Relaxed structures from a DFT study of the aqueous equilibrium [Y(SO4)(H2O)7]⁺ ⇌ [Y(SO4)(OH)(H2O)6] + H⁺; ligand, in any protonation state: sulfate

They can include metastable forms and fragments. Learned potentials proposed many of the starting structures.

A dissolved species (13 H, 11 O, 1 S and 1 Y atoms, singlet), relaxed in B3LYP-D4 in a continuum of water:
26
pbc="F F F"
Y -0.311 0.498 -0.039
O 0.496 -1.702 0.01
S 1.834 -2.371 0.227
O 2.326 -1.962 1.572
O 1.674 -3.825 0.14
O 2.762 -1.866 -0.823
O -2.169 -1.172 -0.383
O 1.331 0.513 1.772
O 0.027 2.646 0.09
O 1.805 0.596 -1.253
O -0.718 0.418 -2.428
O -2.495 1.613 -0.298
O -1.411 0.135 2.099
H -2.397 2.54 -0.025
H -1.708 -2.022 -0.482
H -2.121 -0.526 2.109
H 2.026 1.182 1.674
H -1.57 0.734 -2.766
H 0.923 2.992 0.199
H 2.416 1.276 -0.931
H -0.038 0.85 -2.969
H -0.814 -0.103 2.826
H 1.8 -0.364 1.82
H -2.711 -1.078 -1.182
H 2.29 -0.27 -1.172
H -3.246 1.268 0.21

A dissolved species (11 H, 10 O, 1 S and 1 Y atoms, singlet), relaxed in B3LYP-D4 in a continuum of water:
23
pbc="F F F"
Y 0.143 0.748 -0.106
O -1.974 0.037 0.52
S -2.432 -1.377 0.806
O -1.956 -2.221 -0.333
O -3.891 -1.41 0.915
O -1.772 -1.807 2.065
O 0.74 -1.632 -0.308
O 0.221 0.055 2.219
O -1.048 -0.098 -2.059
O 2.457 0.898 0.565
O 1.335 1.414 -2.11
O -0.349 2.755 0.192
H -0.117 -2.12 -0.35
H 1.229 -2.019 0.434
H 1.049 -0.289 2.589
H -0.451 -0.664 2.341
H -0.534 -0.354 -2.841
H -1.523 -0.907 -1.774
H 2.676 1.061 1.497
H 3.049 1.473 0.053
H 2.038 2.076 -2.018
H 1.711 0.711 -2.665
H -0.599 3.667 0.367

A dissolved species (9 H, 9 O, 1 S and 1 Y atoms, singlet), relaxed in B3LYP-D4 in a continuum of water:
20
pbc="F F F"
Y -0.378 -0.405 -0.107
O 0.238 3.321 -0.247
S -0.898 2.491 -0.689
O -1.391 1.663 0.48
O -1.972 3.281 -1.28
O -0.399 1.425 -1.641
O -2.039 -1.418 -0.869
O 1.153 -0.993 -1.866
O 0.875 -2.29 0.718
O -1.015 -0.598 2.211
O 1.503 0.949 0.742
H -2.829 -1.802 -1.259
H 2.006 -1.4 -1.643
H 1.359 -0.271 -2.482
H 1.193 -2.948 0.079
H 0.518 -2.802 1.462
H -1.24 0.242 2.642
H -0.432 -1.063 2.833
H 2.384 0.724 0.405
H 1.365 1.894 0.512

A dissolved species (13 H, 11 O, 1 S and 1 Y atoms, singlet), relaxed in B3LYP-D4 in a continuum of water:
26
pbc="F F F"
Y -0.416 -0.214 0.413
O 0.622 1.676 -0.544
S 1.291 1.811 -1.891
O 0.355 1.223 -2.9
O 1.552 3.224 -2.176
O 2.546 1.017 -1.851
O 2.041 -0.606 0.286
O 0.46 -0.156 2.68
O -1.305 1.792 1.494
O -0.013 -2.598 0.846
O -0.067 -1.243 -1.772
O -1.946 0.818 -1.261
O -2.304 -1.064 1.078
H -3.114 -0.54 1.023
H 0.679 -1.861 -1.814
H 1.082 -0.86 2.922
H -1.475 1.77 2.449
H 2.384 -0.09 -0.487
H -1.383 1.116 -2.007
H -0.746 -2.957 1.371
H -0.186 -0.122 3.403
H -2.586 0.202 -1.649
H -0.755 2.578 1.345
H 0.796 -2.873 1.305
H 2.356 -1.513 0.159
H 0.133 -0.526 -2.42

A dissolved species with 12 outer waters (37 H, 23 O, 1 S and 1 Y atoms, singlet), relaxed in B3LYP-D4 in a continuum of water:
62
pbc="F F F"
Y 0.3 0.828 -0.186
O 0.841 -1.323 -0.777
S 1.969 -2.299 -0.883
O 2.624 -2.402 0.448
O 1.422 -3.596 -1.312
O 2.941 -1.767 -1.879
O -1.78 -0.523 -0.814
O 2.301 0.307 1.145
O 1.032 2.877 0.367
O 2.305 0.95 -1.689
O -0.42 1.67 -2.28
O -1.749 2.072 0.408
O -0.45 -0.08 1.888
H -1.628 3.048 0.363
H -1.568 -1.472 -0.98
H -1.416 -0.258 1.933
H 2.316 0.55 2.101
H -1.09 2.386 -2.396
H 1.963 3.083 0.202
H 3.02 1.485 -1.314
H -0.563 0.985 -2.988
H -0.019 -0.948 2.104
H 2.548 -0.64 1.092
H -2.177 -0.199 -1.636
H 2.692 0.054 -1.823
H -2.162 1.883 1.263
O -0.833 4.596 -0.135
H -0.816 5.36 0.459
H 0.002 4.049 0.049
O -3.083 -0.817 1.557
H -3.905 -0.348 1.762
H -2.872 -0.625 0.613
O 2.215 1.103 3.762
H 3.031 1.493 4.111
H 1.604 1.871 3.578
O -2.051 3.862 -2.476
H -1.684 4.258 -1.65
H -2.982 3.684 -2.275
O -1.829 -3.364 1.614
H -2.371 -2.554 1.704
H -0.949 -3.107 1.967
O -0.657 -0.256 -4.137
H -1.267 -0.994 -3.907
H 0.233 -0.673 -4.223
O -1.404 -3.304 -1.111
H -0.437 -3.451 -1.202
H -1.592 -3.411 -0.145
O 1.874 -1.355 -4.399
H 1.862 -2.203 -4.866
H 2.271 -1.553 -3.519
O -2.356 -2.398 -3.557
H -3.286 -2.139 -3.478
H -2.117 -2.759 -2.674
O 0.641 3.139 2.989
H -0.301 2.968 3.138
H 0.769 3.051 1.995
O 0.693 -2.484 2.471
H 1.427 -2.535 1.82
H 1.092 -2.2 3.33
O 1.596 -1.383 4.8
H 2.415 -1.722 5.191
H 1.816 -0.471 4.492

A dissolved species with 12 outer waters (33 H, 21 O, 1 S and 1 Y atoms, singlet), relaxed in B3LYP-D4 in a continuum of water:
56
pbc="F F F"
Y 0.642 -0.262 0.793
O 1.539 3.369 -0.277
S 0.289 2.633 -0.019
O 0.347 2.029 1.37
O -0.887 3.494 -0.163
O 0.2 1.421 -0.898
O -1.295 -1.209 0.295
O 1.222 -1.406 -1.239
O 1.914 -2.08 1.688
O -0.117 -0.326 3.029
O 2.872 0.626 0.421
H -1.407 -1.34 -0.665
H 2.052 -1.082 -1.666
H 0.48 -1.334 -1.892
H 1.879 -2.838 1.052
H 1.486 -2.441 2.497
H -1.001 0.075 3.233
H -0.14 -1.243 3.391
H 3.257 0.301 -0.434
H 2.904 1.597 0.357
O -2.291 1.042 -3.218
H -2.668 1.434 -2.384
H -3.044 0.957 -3.821
O -2.562 0.768 3.468
H -2.991 0.544 2.599
H -3.108 0.359 4.156
O -3.218 2.147 -0.915
H -2.431 2.652 -0.615
H -3.333 1.439 -0.237
O -1.112 -3.674 1.218
H -1.95 -4.146 1.107
H -1.261 -2.738 0.865
O -1.082 -1.304 -2.621
H -1.531 -0.458 -2.888
H -1.325 -1.961 -3.288
O 0.088 -2.989 3.546
H 0.016 -3.579 4.31
H -0.445 -3.387 2.811
O 3.591 -0.343 -1.997
H 4.378 -0.891 -2.134
H 3.598 0.35 -2.715
O 3.485 1.543 -3.902
H 3.094 2.374 -3.527
H 4.355 1.803 -4.243
O 1.307 -3.998 -0.188
H 0.417 -4.044 0.227
H 1.26 -3.199 -0.756
O 2.397 3.805 -2.85
H 2.057 3.653 -1.937
H 1.629 4.107 -3.357
O -1.117 3.173 3.472
H -1.726 2.414 3.58
H -0.537 2.874 2.741
O -3.399 0.144 0.989
H -4.177 -0.427 0.913
H -2.601 -0.427 0.717

A dissolved species with 12 outer waters (39 H, 24 O, 1 S and 1 Y atoms, singlet), relaxed in B3LYP-D4 in a continuum of water:
65
pbc="F F F"
Y -0.271 -0.129 -0.733
O 0.43 -2.344 -0.772
S 1.679 -3.148 -1.009
O 2.673 -2.755 0.034
O 1.354 -4.581 -0.896
O 2.2 -2.823 -2.356
O -2.196 -1.633 -0.687
O 1.938 -0.144 0.367
O 0.342 2.047 -0.686
O 1.381 -0.21 -2.569
O -1.294 0.112 -2.911
O -2.305 1.293 -0.319
O -0.698 -0.205 1.665
H -2.083 1.994 0.313
H -2.115 -2.412 -0.086
H -1.565 -0.56 1.986
H 2.077 0.296 1.244
H -1.865 0.915 -3.029
H 1.297 2.162 -0.796
H 2.191 0.314 -2.348
H -0.553 0.211 -3.531
H -0.648 0.741 1.944
H 2.308 -1.057 0.427
H -3.064 -1.244 -0.462
H 1.71 -1.136 -2.661
H -3.095 0.83 0.06
O -0.038 2.443 1.893
H 0.103 2.417 0.893
H -0.509 3.264 2.095
O 0.063 -5.044 1.532
H 0.705 -4.536 2.085
H 0.469 -4.994 0.637
O 2.254 1.152 2.759
H 1.478 1.734 2.595
H 1.893 0.413 3.293
O -2.204 -3.662 1.176
H -2.888 -4.33 1.019
H -1.36 -4.173 1.343
O 0.952 -1.168 3.664
H 0.311 -0.905 2.96
H 0.431 -1.243 4.477
O -2.822 2.361 -2.84
H -2.893 2.076 -1.904
H -2.071 3 -2.798
O 2.066 -3.503 2.66
H 2.337 -3.23 1.755
H 1.682 -2.689 3.059
O 3.604 1.005 -1.552
H 3.15 0.688 -0.74
H 3.549 1.99 -1.518
O 1.777 4.167 -3.706
H 1.816 5.055 -4.091
H 0.888 4.109 -3.269
O -4.309 -0.267 0.561
H -4.032 -0.668 1.419
H -5.258 -0.083 0.616
O -0.554 3.846 -2.335
H -0.226 3.16 -1.655
H -0.755 4.645 -1.825
O -2.938 -1.459 2.561
H -2.702 -2.35 2.195
H -3.06 -1.572 3.515
O 3.438 3.753 -1.575
H 2.844 3.959 -2.341
H 2.979 4.108 -0.799
